CaCu4P3 in P4/mmm by DFT (r2SCAN) → mass density 5.48 g/cc, energy relative to competing phases -1 meV/atom, E_coh per atom 3.95 eV per atom, DOS at the Fermi level 0.27 per eV per atom
Sr19In8N7 in Fm-3m by r2SCAN+rVV10 → mass density 4.73 g/cc, energy relative to competing phases -12 meV/atom, E_coh per atom 3.40 eV per atom, DOS at the Fermi level 0.19 per eV per atom
Sc16CrAl47 in I4/mmm by DFT (r2SCAN) → mass density 3.10 g/cc, energy relative to competing phases 7 meV/atom, E_coh per atom 4.17 eV per atom, DOS at the Fermi level 0.29 per eV per atom
BiAl53N54 in R3, no spin by DFT (r2SCAN) → mass density 3.49 g/cc, E_coh per atom 5.74 eV per atom
Li2Sn2Se3 in C2/m by r2SCAN+rVV10 → mass density 4.86 g/cc, energy relative to competing phases 54 meV/atom, E_coh per atom 3.44 eV per atom
Sr3TiO5 in I4/mcm by r2SCAN+rVV10 → mass density 4.84 g/cc, energy relative to competing phases 72 meV/atom, E_coh per atom 6.04 eV per atom
Sc4O in Cmce by DFT (r2SCAN) → mass density 3.36 g/cc, energy relative to competing phases 20 meV/atom, E_coh per atom 5.06 eV per atom, DOS at the Fermi level 0.79 per eV per atom
hcp thulium, non-spin-polarized by r2SCAN+D4 → mass density 9.32 g/cc, DOS at the Fermi level 1.602 per eV per atom; vs experiment: Tm (P63/mmc): density 9.31 g/cm³ (293 K)